{"formula": "In4BAs4Sb", "sg": "R3m", "xc": "MACE-MPA-0 (machine-learned potential)", "energy of formation [eV/atom]": 0.07}
{"formula": "Sn7STe6", "sg": "C2/m", "xc": "DFT (PBEsol)", "volume [Å³/atom]": 29.9}
{"formula": "LiNbIrAl", "sg": "F-43m", "xc": "HSE06 hybrid DFT", "mean electron mass [m_e]": 0.28}
{"formula": "strontium dioxide", "sg": "Pnma", "case": "+0.5% biaxial strain parallel to (010)", "xc": "r2SCAN meta-GGA", "hole mass (harmonic mean over directions) [m_e]": 1.666, "energy relative to the unstrained cell [meV/atom]": 0.200, "mean in-plane stress, positive in tension [GPa]": 0.672}
{"formula": "ScPTe", "sg": "P4/nmm", "xc": "PET-OMAD-S (machine-learned potential)", "elastic constant C11 [GPa]": 85.30, "elastic constant C12 [GPa]": 90.33, "elastic constant C13 [GPa]": 11.99, "elastic constant C33 [GPa]": 39.88, "elastic constant C44 [GPa]": 12.83}
{"formula": "HfZrPdS6", "sg": "P1", "xc": "HSE06+D3", "theoretical smallest direct gap [eV]": 1.728}
{"formula": "Mo3Pd2", "sg": "I4/mmm", "xc": "PET-OMAD-S (machine-learned potential)", "energy of formation [eV/atom]": 0.05}
{"formula": "moissanite-6H (carborundum)", "case": "[11-20], [1-100] shear strain component = +3.6%", "xc": "TM", "theoretical band gap [eV]": 1.62, "observed": "unstrained SiC (6H, P63mc): band gap 2.86 eV (298 K, indirect)"}
{"formula": "W3MoS8", "sg": "Imm2", "case": "-3% biaxial strain parallel to (010)", "xc": "DFT-LDA", "remark": "doubtful", "mean electron mass [m_e]": 0.48}
{"formula": "Ti5Ni4Al", "sg": "P4/mmm", "xc": "MACE-MPA-0 (machine-learned potential)", "shear modulus (Hill average) [GPa]": 35.62, "Young's modulus (Hill average) [GPa]": 98.26, "elastic constant C11 [GPa]": 154.8, "elastic constant C12 [GPa]": 110.4, "elastic constant C13 [GPa]": 133.5, "elastic constant C33 [GPa]": 185.4}
{"formula": "Ba3SrFe2Se9", "sg": "P3m1", "xc": "TM", "remark": "not the ground state", "net moment [μB/atom]": 0.00}
{"formula": "Ru2Ni", "sg": "C2/m", "xc": "r2SCAN meta-GGA", "density [g/cm³]": 11.41, "mean distance to the nearest neighbour [Å]": 2.595, "lattice constant a [Å]": 8.315, "lattice constant b [Å]": 3.678, "lattice constant c [Å]": 5.244, "β of the conventional cell [°]": 108.8}
{"formula": "Ba2MgAgAl4", "sg": "C2/m", "case": "+1.6% [010] uniaxial strain", "xc": "HSE06 hybrid DFT", "remark": "doubtful", "energy relative to the unstrained cell [meV/atom]": 1.334}
{"formula": "YScIn2N4", "sg": "R3m", "case": "+2% biaxial strain parallel to (0001)", "xc": "r2SCAN meta-GGA", "hole mass (harmonic mean over directions) [m_e]": 0.682, "energy relative to the unstrained cell [meV/atom]": 12.30, "mean in-plane stress, positive in tension [GPa]": 7.726}
{"formula": "AgSeO3", "sg": "P2_1/m", "xc": "GW (G0W0 from PBEsol)", "theoretical smallest direct gap [eV]": 1.698}
{"formula": "C10H10Cl2HgN6O2", "sg": "P-1", "case": "at 3 gigapascals", "xc": "HSE06+D3(BJ)", "theoretical smallest direct gap [eV]": 3.255, "hole mass (harmonic mean over directions) [m_e]": 1.415}